Calculated properties

GaPSeS3 [P1, no. 1], H at an interstitial site (H_i) by hybrid DFT (HSE06) => (1+/1-) level relative to the valence band maximum 1.85 eV, (1+/1-) level's depth below the conduction band minimum 1.29 eV
monoclinic ZrO2 [P21/c], Cl on O's site, site 4e at 0.43 0.17 0.66 by r2SCAN with HSE06 band edges (remark: further charges may be stable) => (1+/0) level relative to the valence band maximum 4.81 eV, (1+/0) level's depth below the conduction band minimum 0.40 eV
RhTe6I3 [R-3c, no. 167], H at an interstitial site (H_i) by r2SCAN+rVV10 with HSE06 band edges => (1+/0) level relative to the valence band maximum 1.02 eV, (1+/0) level's depth below the conduction band minimum 0.41 eV, (0/1-) level relative to the valence band maximum 1.02 eV, (0/1-) level's depth below the conduction band minimum 0.41 eV
In4Sn3O12 [P1, no. 1], Sn-on-In antisite (Sn_In), on the 1a site, fractional coordinates 0.53, 0.29, 0.18 by r2SCAN with HSE06 band edges (remark: further charges may be stable; Its formation energy is below zero at every Fermi level, so either the crystal takes up this defect in bulk, or a competing phase that would limit it isn't listed) => (1+/0) level relative to the valence band maximum 2.74 eV, (1+/0) level's depth below the conduction band minimum 0.01 eV
α-BeO, O-site vacancy (V_O) by DD-RSH-CAM (remark: further charges may be stable) => (2+/1+) level relative to the valence band maximum 5.55 eV, (2+/1+) level's depth below the conduction band minimum 6.16 eV, (1+/0) level relative to the valence band maximum 5.72 eV, (1+/0) level's depth below the conduction band minimum 5.99 eV, (0/2-) level relative to the valence band maximum 9.96 eV, (0/2-) level's depth below the conduction band minimum 1.75 eV
ordered Hg0.5Cd0.5Te [Pmn21, no. 31], substitutional F impurity at the Te site (F_Te), on the 2a site, fractional coordinates 0, 0.42, 0.87 by hybrid DFT (HSE06) => (1+/0) level relative to the valence band maximum 0.72 eV, (1+/0) level's depth below the conduction band minimum 0.00 eV
WN2 [Fd-3m, no. 227], H at an interstitial site (H_i) by r2SCAN with HSE06 band edges => (1+/0) level relative to the valence band maximum 1.37 eV, (1+/0) level's depth below the conduction band minimum 0.00 eV
Li2Ba2SbAs [P-6m2], interstitial H by r2SCAN+rVV10 with HSE06 band edges => (1+/1-) level relative to the valence band maximum 0.40 eV, (1+/1-) level's depth below the conduction band minimum 0.94 eV
LaYZn2As2O2 [P4mm, no. 99], substitutional N impurity at the O site (N_O) by hybrid DFT (HSE06) => (0/1-) level relative to the valence band maximum 0.01 eV, (0/1-) level's depth below the conduction band minimum 1.56 eV
hexagonal La2O3, substitutional N impurity at the O site (N_O) by hybrid DFT (HSE06) (remark: N_O(+4) may not be converged; the host may rearrange around N_O(+2)) => (4+/2+) level relative to the valence band maximum 1.66 eV, (4+/2+) level's depth below the conduction band minimum 3.64 eV
rhombohedral SmOF, F interstitial (F_i) by hybrid DFT (HSE06) (remark: 4f levels left out) => (1+/1-) level relative to the valence band maximum 1.55 eV, (1+/1-) level's depth below the conduction band minimum 4.69 eV
monoclinic HfO2 [P21/c, no. 14], In–Si complex (In_Hf–Si_Hf) by hybrid DFT (HSE06) => (0/1-) level relative to the valence band maximum 1.12 eV, (0/1-) level's depth below the conduction band minimum 4.57 eV
LiGeBO4 [I-4, no. 82], substitutional Mn impurity at the Li site (Mn_Li) by r2SCAN with HSE06 band edges => (2+/1+) level relative to the valence band maximum 1.51 eV, (2+/1+) level's depth below the conduction band minimum 5.28 eV, (1+/1-) level relative to the valence band maximum 5.15 eV, (1+/1-) level's depth below the conduction band minimum 1.63 eV
CuGaSeS [I212121, no. 24], substitutional Mg impurity at the Ga site (Mg_Ga) by r2SCAN with HSE06 band edges => (0/1-) level relative to the valence band maximum 0.06 eV, (0/1-) level's depth below the conduction band minimum 1.68 eV
Ca2AuSb [Fm-3m, no. 225], Sb-site vacancy (V_Sb) by r2SCAN+rVV10 with HSE06 band edges => (1+/0) level relative to the valence band maximum 0.07 eV, (1+/0) level's depth below the conduction band minimum 0.29 eV
H-LaBO3 [P21/m, no. 11], substitutional Zr impurity at the La site (Zr_La) by hybrid DFT (HSE06) (remark: further charges may be stable) => (1+/0) level relative to the valence band maximum 4.90 eV, (1+/0) level's depth below the conduction band minimum 1.35 eV, (0/3-) level relative to the valence band maximum 5.60 eV, (0/3-) level's depth below the conduction band minimum 0.66 eV
CuPt-ordered In0.5Ga0.5P, P-on-Ga antisite (P_Ga) by hybrid DFT (HSE06) => (2+/1+) level relative to the valence band maximum 0.67 eV, (2+/1+) level's depth below the conduction band minimum 0.82 eV, (1+/0) level relative to the valence band maximum 0.87 eV, (1+/0) level's depth below the conduction band minimum 0.61 eV
SrP3 [C2/m, no. 12], substitutional Ge impurity at the P site (Ge_P), Wyckoff site 4i, x = 0.42, y = 0, z = 0.13 by r2SCAN with HSE06 band edges => (0/1-) level relative to the valence band maximum 0.04 eV, (0/1-) level's depth below the conduction band minimum 0.93 eV
devitrite (Na2Ca3Si6O16), substitutional N impurity at the O site (N_O), Wyckoff site 2i, x = 0.28, y = 0.02, z = 0.54 by hybrid DFT (HSE06) => (0/1-) level relative to the valence band maximum 2.41 eV, (0/1-) level's depth below the conduction band minimum 3.68 eV
K2Ge(IO3)6 [R-3, no. 148], substitutional Pm impurity at the K site (Pm_K) by r2SCAN with HSE06 band edges (remark: further charges may be stable; 4f levels left out) => (2+/0) level relative to the valence band maximum 3.05 eV, (2+/0) level's depth below the conduction band minimum 1.48 eV
Al3O3N [R-3m, no. 166], O-site vacancy (V_O) by DD-RSH-CAM => (2+/1+) level relative to the valence band maximum 3.19 eV, (2+/1+) level's depth below the conduction band minimum 4.13 eV, (1+/0) level relative to the valence band maximum 3.47 eV, (1+/0) level's depth below the conduction band minimum 3.84 eV, (0/1-) level relative to the valence band maximum 6.64 eV, (0/1-) level's depth below the conduction band minimum 0.67 eV
ordered W0.5Mo0.5S2 [P-6m2, no. 187], W-site vacancy (V_W) by r2SCAN+rVV10 with HSE06 band edges => (0/1-) level relative to the valence band maximum 0.43 eV, (0/1-) level's depth below the conduction band minimum 0.94 eV, (1-/2-) level relative to the valence band maximum 1.02 eV, (1-/2-) level's depth below the conduction band minimum 0.35 eV
Sc2(SeO3)3 [P63/m, no. 176], substitutional F impurity at the O site (F_O), Wyckoff site 12i, x = 0.17, y = 0.75, z = 0.58 by r2SCAN with HSE06 band edges => (1+/0) level relative to the valence band maximum 2.71 eV, (1+/0) level's depth below the conduction band minimum 3.01 eV, (0/1-) level relative to the valence band maximum 3.53 eV, (0/1-) level's depth below the conduction band minimum 2.19 eV
LaMg3Bi3 [R-3], Zr on La's site by r2SCAN+rVV10 with HSE06 band edges (remark: further charges may be stable) => (1+/0) level relative to the valence band maximum 0.49 eV, (1+/0) level's depth below the conduction band minimum 0.55 eV, (0/1-) level relative to the valence band maximum 0.87 eV, (0/1-) level's depth below the conduction band minimum 0.17 eV